Computed values

amorphous Ga-Zn-O with Ga:Zn = 1:5, O atom (bonded to 1 Ga and 3 Zn at 1.88 to 2.15 Å), defect-free, quenched sample 7; DFT (r2SCAN) (remark: such values missed their lab check; a learned potential made the glass); nuclear quadrupole coupling constant C_Q of ¹⁷O -2.01 MHz; asymmetry parameter of the nuclear quadrupole interaction 0.82
interstitial Nb atom in amorphous hydrogenated silicon nitride, a-SiN:H, containing 20 at.% H, charge 0, mean over cells; DD-PBE0 on r2SCAN geometries (remark: not checked against measurements; the glass is a bond-switching model; a lower path may be missing); barrier to diffuse 10 Å from its lowest-energy site 3.91 eV
W diffusion along the Σ11 (113)[1-10] symmetric tilt grain boundary in bcc Mo; RPBE (remark: the same calculation in r2SCAN missed its lab check); relative energy of substitutional W, referenced to the most stable W state there 0.00 eV; ΔE of the W interstitial or interstitialcy vs. the most stable W configuration there 1.11 eV
oxidative attack by aqueous peroxyacetic acid on the Ge–H bond of the Ge model cluster Ge(GeH3)2F-H, 3 further explicit waters, etchant at 1 mol/L, multistep oxidation; ωB97M-V/C-PCM//B3LYP-D4 (remark: this method missed its lab check; probably too high, as this functional overestimates saddles with a long O-O bond); Gibbs energy of the second transition state relative to the separated reactants (Ge-O forms, H-O forms, Ge-H breaks and O-O breaks, 25 °C) 130.9 kJ/mol
4H-SiC (P63mc), Mg on Si's site next to interstitial C, 4H polytype, charge +1, spin 1/2, on the quasi-cubic site of Si, about Cs symmetry, nucleus: C with 3 C at 1.52 to 1.66 Å and 1 Mg at 1.91 Å, part of the defect and with the most spin; r2SCAN on HSE06 geometries (remark: in a test radical the isotropic part was over 25% off the all-electron value); isotropic ¹³C hyperfine coupling constant 227 MHz; axial component b of the carbon-13 hyperfine tensor (A∥ = a + 2b) 58.3 MHz
bare MgO(100), ordered monolayer of the amine C10H6F17N (R-NH2 → RNH2*, R = 1H,1H,2H,2H-perfluorodecyl), 3.79 molecules per nm², 2 per cell; optB88-vdW on rev-vdW-DF2 geometries (remark: not checked against measurements); ΔE_rxn per molecule (vs uncoated surface + gas, negative if favourable) -1.86 eV
layered hexagonal (held flat) AlN with Be on 16.7% of the cation sites and Ge on 16.7% of the cation sites, stress-free, one quasi-random Al32Be8Ge8N48 cell; HSE06 on r2SCAN+rVV10 geometries (remark: not checked against measurements); valence-band-edge shift from the wurtzite phase, referenced to the anions 1.14 eV; conduction-band offset relative to the wurtzite phase, aligned at the anions -0.15 eV
pristine (110) facet of Cu, ordered monolayer of the phosphonic acid C4H11O3P (R-PO(OH)2 → RPO3H* + ½ H2, R = butyl), 3.19 molecules per nm², 2 per cell; BEEF-vdW on rev-vdW-DF2 geometries (remark: not checked against measurements; a thicker slab binds a little more weakly); ΔE_rxn per molecule (vs uncoated surface + gas, negative if favourable) -1.57 eV
cubic yttrium sesquioxide, H_i–Zr_Y pair, charge -1, C1 symmetry, local vibrational mode: the highest of 3; DFT (r2SCAN); deuterium isotopic shift Δν in the harmonic approximation (D substituted for the defect H) -336.6 cm^-1; harmonic frequency ratio r = ω(H)/ω(D) for deuterium substitution of the defect's hydrogen 1.397
ordered AlSb0.125As0.875 (F-43m), W_Al, an ordered alloy, on the 16e site with 3 As + 1 Sb neighbours at a mean 2.49 Å; r2SCAN with HSE06 band edges (remark: such peaks were too low in GaN); emission peak energy for radiative hole capture in charge state 0 1.12 eV
Al0.75Sc0.25N:As (wurtzite, 8.33% of anion sites substituted), stress-free, one quasi-random Al36Sc12N44As4 cell, uniform polarization reversal through the layered hexagonal structure; HSE06 on r2SCAN+rVV10 geometries; calculated VBM–CBM gap (at the transition state) 1.91 eV
gaseous CoCp(PH3), name: (cyclopentadienyl)(phosphine)cobalt; binary-encounter-Bethe (BEB) theory on G0W0 levels//ωB97X-D3(BJ) (remark: not checked against measurements); electron-impact TICS at 8 eV 0.295 Å²; electron-impact TICS at 10 eV 1.21 Å²; electron-impact TICS at 12 eV 2.25 Å²; electron-impact TICS at 15 eV 4.56 Å²; electron-impact TICS at 20 eV 8.97 Å²; electron-impact TICS at 30 eV 15.4 Å²
one Sb atom filling a single Si vacancy in the uppermost plane of the Ni/Si-terminated NiSi (010) facet, axes b < a < c; BEEF-vdW on rescaled rev-vdW-DF2 geometries (remark: the same calculation in rev-vdW-DF2 missed its lab check on pure metals); substitutional incorporation energy (Sb source: gaseous SbH3 minus 3/2 H2, Si sink: crystalline Si) -1.99 eV; seg. energy (ref. like site at depth 5.0 Å, negative favors this site) -2.20 eV
the reaction Ti(N(CH3)2)3(Cp)* → Ti(CH3NCH2)(N(CH3)2)2(Cp)* + H* on Si-terminated C54-TiSi2(111) precovered with 17.6 Ti per nm², 1.82 nm² cell; harmonic transition-state theory on RPBE//rev-vdW-DF2 (remark: the program warned about an electronic state; an adsorbed state may be short-lived; may be too fast, as any rise to the separated fragments isn't counted); log10 of the forward rate constant in s⁻¹ at 200 °C 7.4; log10 of the forward rate constant in s⁻¹ at 300 °C 8.3; log10 of the forward rate constant in s⁻¹ at 400 °C 8.9
Al(CH3)3Cl* + Rh(CO)2* → Al(CH3)2Cl* + Rh(CH3)(CO)2* on Rh(100); r2SCAN+rVV10//rev-vdW-DF2 (remark: the same calculation in rev-vdW-DF2 missed its lab check; the path may rise further; a lower minimum lies just before the saddle; only an estimate, as no saddle converged; further bonds break past the saddle); reaction barrier referenced to the separately adsorbed reactants 0.26 eV
MoCl4–Cl bond-breaking step MoCl5* → MoCl4* + Cl* on Si-terminated Mo3Si(110) with 5.9 CH3 nm⁻² preadsorbed, 1.35 nm² cell; r2SCAN+rVV10//rev-vdW-DF2 (remark: the same calculation in rev-vdW-DF2 missed its lab check on clean surfaces' barriers; the layer rearranges into a higher form than its reference, and a lower one may exist); forward activation barrier from the adsorbed reactant 0.48 eV; apparent activation barrier, referenced to the gas-phase reactant -2.23 eV; transition-state destabilization relative to the clean surface, both energies referenced to the gas (positive = less stable) 1.31 eV